Calculated properties

Zn2MgO3 [Cm, #8], -1.5% biaxial strain in the (001) plane
functional: PET-OMAD-S (machine-learned potential)
strain-induced change in total energy: 2.810 meV atom⁻¹
mean biaxial stress (tension positive): -2.570 GPa

LiAsCr4O8 [I-4m2, #119], +1% biaxial strain in the (001) plane, other dimensions held
functional: PET-OMat-S (machine-learned potential)
remark: doubtful
strain-induced change in total energy: 2.127 meV atom⁻¹
mean biaxial stress (tension positive): 2.971 GPa

TiZrHf2O8 [Pm, #6], -3.6% uniaxial strain along [001]
functional: DFT (PBEsol)
strain-induced change in total energy: 5.537 meV atom⁻¹
uniaxial stress (tension positive): -3.842 GPa

NbHfN2 [P4/mmm, #123], -1% uniaxial strain along [100]
functional: DFT (PBEsol)
remark: doubtful
strain-induced change in total energy: 0.842 meV atom⁻¹